Calculated properties

When SbO5P (C2/c, no. 15) is calculated with r²SCAN+rVV10, the compression modulus is 101 GPa.

When RuNiSbO6 (Cmmm, no. 65) is calculated with r²SCAN+U, the compression modulus is 202 GPa.

We ran r2SCAN on SnGe (F-43m) and found that its compression modulus is 54 GPa.

When lithium zinc phosphide (LiZnP) (P63/mmc, no. 194) is calculated with r2SCAN, the compression modulus is 50 GPa.